At the r2SCAN+U+rVV10 level, MnReAsO7 (No. 147) shows a bulk modulus B of 66 GPa. According to r2SCAN+rVV10, Pb5Ti4O13 (No. 59) has a bulk modulus B of 71 GPa. At the r2SCAN level, MnCu2P2 (P-3m1) shows a bulk modulus B of 101 GPa. At the r2SCAN+rVV10 level, Mg4W3Mo2N10H2 (No. 194) shows a bulk modulus B of 182 GPa. According to r2SCAN, Hf5Pt2In4 (No. 62) has a bulk modulus B of 127 GPa. At the r2SCAN level, Co2Ge3Te (No. 14) shows a bulk modulus B of 98 GPa. According to r2SCAN, SrSc34O6N29 (No. 87) has a bulk modulus B of 202 GPa. At the r2SCAN level, Ti9O17 (No. 8) shows a bulk modulus B of 187 GPa. At the r2SCAN level, Zr3Pt3In2Sb (Imm2) shows a bulk modulus B of 139 GPa. At the r2SCAN level, BaPtGaO (P4/nmm) shows a bulk modulus B of 101 GPa. According to r2SCAN, Cs2Rb2BaSrTh2O8 (C2/m) has a bulk modulus B of 65 GPa. According to r2SCAN+rVV10, CuCd(OH)Cl2 (No. 164) has a bulk modulus B of 30 GPa. At the r2SCAN+rVV10 level, B5AsP4 (No. 82) shows a bulk modulus B of 166 GPa. According to r2SCAN+rVV10, Nb5V7O30 (No. 3) has a bulk modulus B of 50 GPa. At the r2SCAN level, La2Ni2In (Cmmm) shows a bulk modulus B of 65 GPa. At the r2SCAN+rVV10 level, KPt2In2 (I4/mmm) shows a bulk modulus B of 82 GPa.